Calculated properties

PET-MAD-S 1.6 (machine-learned potential) run on tetragonal Na5BrI4 (I4/mmm, tetragonal) (remark: without LO-TO splitting) finished: highest zone-center phonon frequency = 187 cm⁻¹
HSE06 run on trigonal NaGeSb (P3m1, trigonal) finished: mean electron effective mass = 0.20 electron masses
PBEsol run on CdHg2Zn3Te6 (Pmm2) finished: mean electron effective mass = 0.03 electron masses
PBEsol run on orthorhombic ZnHg2PbTe4 (Pmm2, orthorhombic) finished: volume = 35 Å³ per atom